{"formula": "cubic PtZn₇", "sg": "Fm3̄m, cubic", "case": "neutral carbon interstitial, 32-site supercell, μ_Zn at the Zn-rich limit", "xc": "hybrid DFT (HSE06)", "remark": "doubtful: it includes the strain energy of another functional's geometry", "ΔEf [eV]": 3.44}
{"formula": "monoclinic HfSn₃S₆Se₂", "sg": "C2/m, monoclinic", "case": "neutral vacant sulfur site (next to 3 Sn), simulation box of 24 atoms", "xc": "hybrid DFT (HSE06)", "calculated largest gap near EF [eV]": 0.374, "calculated HOMO-LUMO energy gap ΔEHL [eV]": 0.374}
{"formula": "tetragonal Mg₂AgAlS₄", "sg": "I4̄2m, tetragonal", "xc": "PBEsol+D3(BJ)", "calculated VBM–CBM gap [eV]": 2.41}
{"formula": "monoclinic Ru₅Rh₂Al₇", "sg": "P2/m, monoclinic", "case": "substitutional silver on the ruthenium site (site 2 of 3), substituted fraction x = 1/10", "xc": "DFT (r2SCAN)", "cell length a [Å]": 6.680, "cell length b [Å]": 2.996, "length of lattice vector c [Å]": 9.438, "⟨dNN⟩ (dopant site, 8-fold coordination) [Å]": 2.686, "relative change in volume per atom [%]": 0.966}
{"formula": "trigonal Ba₃Ta₂TiO₉", "sg": "P3̄m1, trigonal", "case": "substitutional sulfur on the oxygen site (next to 2 Ta), substituted fraction x = 1/27", "xc": "r2SCAN+D3(BJ)", "DOS within ~0.4 eV of EF [states/eV per atom]": 0.252}
{"formula": "Au4CuGa", "sg": "Cmmm", "case": "(010) surface, 16.3 Å film", "xc": "vdW-DF-C09", "remark": "doubtful: it includes the strain energy of another functional's geometry", "surface formation energy [J m⁻²]": 1.35}
{"formula": "monoclinic Y₄InS₂", "sg": "P2₁/m, monoclinic", "case": "neutral interstitial sulfur, simulation box of 28 atoms", "xc": "DFT-PBEsol", "DOS within ~0.4 eV of EF [states/eV per atom]": 0.585}
{"formula": "monoclinic RbGaP", "sg": "C2/m, monoclinic", "case": "(010) face, 7.9 Å thick layer", "xc": "r2SCAN+SOC", "surface formation energy [J m⁻²]": 0.40}
{"formula": "tetragonal LuPt₂Si₂", "sg": "P4/nmm, tetragonal", "case": "substitutional scandium on the lutetium site, substituted fraction x = 1/8", "xc": "hybrid DFT (HSE06)", "remark": "doubtful: it includes the strain energy of another functional's geometry", "substitutional energy [eV]": 0.37}
{"formula": "ThPb₃", "case": "slab cut parallel to the (111) plane, thickness of about 11 Å, with substitution of the outermost Pb by Bi", "xc": "DFT (LDA)", "remark": "doubtful", "DOS within ~0.2 eV of EF [states/eV per atom]": 0.739}
{"formula": "RbZnInAs2", "sg": "C2/m", "case": "(100) surface, 13.5 Å film", "xc": "DFT (r2SCAN)", "ionization energy [eV]": 3.82}
{"formula": "hexagonal La₂AgSi₃", "sg": "P6̄m2, hexagonal", "case": "(112̄0) face, 4.2 Å thick layer", "xc": "DFT-PBEsol", "surface formation energy [J m⁻²]": 1.22}
{"formula": "monoclinic SiSTe", "sg": "P2₁/c, monoclinic", "case": "free-standing 2D crystal, 2-layer-thick film", "xc": "TASK", "EA [eV]": 2.85}
{"formula": "layered hexagonal MgMoN₂", "case": "substitutional germanium on the molybdenum site, 25% Ge doping", "xc": "hybrid DFT (HSE06)", "calculated largest gap near EF [eV]": 1.151, "calculated HOMO-LUMO energy gap ΔEHL [eV]": 1.151}
{"formula": "NpRh2Ge2", "sg": "I4/mmm", "case": "(100) surface, 4.0 Å film", "xc": "DFT (r2SCAN)", "surface formation energy [J m⁻²]": 1.52}
{"formula": "orthorhombic ordered Cd₀.₈Hg₀.₂S₀.₂Se₀.₈", "sg": "Imm2, orthorhombic", "case": "(100) face, 8.6 Å thick layer", "xc": "BLYP", "ionization energy [eV]": 5.47}
{"formula": "orthorhombic SrScAgSSe₂", "sg": "Cmcm, orthorhombic", "case": "(110) face, 11.5 Å thick layer", "xc": "DFT-PBEsol", "surface formation energy [J m⁻²]": 0.65}
{"formula": "Ti2RhSi2", "sg": "P4/mbm", "xc": "MACE-MPA-0 (machine-learned potential)", "Voigt–Reuss–Hill shear modulus [GPa]": 82.28, "modulus of elasticity (Hill average) [GPa]": 209.6, "C11 [GPa]": 252.3, "C12 [GPa]": 101.0, "C13 [GPa]": 118.9, "C33 [GPa]": 209.1}
{"formula": "monoclinic Nb₃WS₈", "sg": "Cm, monoclinic", "case": "neutral vacant sulfur site (site 7 of 8), pure-element reservoirs, 36-atom supercell", "xc": "rVV10", "ΔEf [eV]": 2.51}
{"formula": "Ir2AuZn3", "sg": "P4/mmm", "case": "(110) surface, 6.5 Å film", "xc": "hybrid DFT (HSE06)", "work function Φ [eV]": 4.90}
{"formula": "Mg4IrCu2", "sg": "R-3m", "case": "(0001) surface, 21.1 Å film", "xc": "TASK", "DOS within ~0.2 eV of EF [states/eV per atom]": 0.459}
{"formula": "orthorhombic ordered Ga₀.₇₅Al₀.₂₅As₀.₈₇₅Sb₀.₁₂₅", "sg": "Pmm2, orthorhombic", "case": "substitutional nitrogen on the arsenic site (site 3 of 4), substituted fraction x = 1/14", "xc": "DFT (r2SCAN)", "substitutional energy [eV]": 0.99}
{"formula": "orthorhombic GeClBr", "sg": "Pmn2₁, orthorhombic", "case": "substitutional antimony on the germanium site, substituted fraction x = 1/8", "xc": "PET-OMat-S (machine-learned potential)", "remark": "doubtful: it includes the strain energy of another functional's geometry", "substitutional energy [eV]": 1.43}
{"formula": "β-magnesium pyrophosphate", "xc": "DFT (r2SCAN)", "bulk modulus B0 [GPa]": 133}
{"formula": "LaSc2NO2", "sg": "P-3m1", "xc": "DFT-PBEsol", "DOS within ~0.2 eV of EF [states/eV per atom]": 0.227, "Voigt–Reuss–Hill shear modulus [GPa]": 126.8, "modulus of elasticity (Hill average) [GPa]": 307.1, "C11 [GPa]": 348.1, "C12 [GPa]": 78.31, "C13 [GPa]": 105.2}
{"formula": "monoclinic Cu₂ZnSiO₄", "sg": "C2/m, monoclinic", "xc": "hybrid DFT (HSE06)", "E_form [eV per atom]": -1.54}
{"formula": "monoclinic Lu₂S₃O", "sg": "Cm, monoclinic", "xc": "MACE-MPA-0+D3(BJ) (machine-learned potential)", "average volume per atom [Å³ per atom]": 19.6}
{"formula": "tetragonal Pt₂Pd₉Ag", "sg": "P4/mmm, tetragonal", "case": "neutral vacant platinum site, simulation box of 24 atoms", "xc": "r2SCAN-L", "DOS within ~0.4 eV of EF [states/eV per atom]": 1.492}
{"formula": "trigonal MgPb₂SSe₂", "sg": "P3m1, trigonal", "case": "(112̄0) face, 6.1 Å thick layer", "xc": "hybrid DFT (HSE06)", "surface formation energy [J m⁻²]": 0.46}
{"formula": "monoclinic YScTa₂N₄O₂", "sg": "Cm, monoclinic", "xc": "DFT-PBEsol", "calculated VBM–CBM gap [eV]": 0.97}
{"formula": "tetragonal MgCuO₂", "sg": "P4/mmm, tetragonal", "xc": "WC", "remark": "doubtful: it includes the strain energy of another functional's geometry", "enthalpy of mixing ΔH_mix from the Fm3̄m end members MgO and CuO [meV/atom]": -32.23}
{"formula": "monoclinic ordered Y₃Ta₀.₅Nb₀.₅O₇", "sg": "C2, monoclinic", "xc": "DFT (r2SCAN)", "average distance between Ta and its 6 nearest neighbours [Å]": 1.982, "average distance between Nb and its 6 nearest neighbours [Å]": 1.981}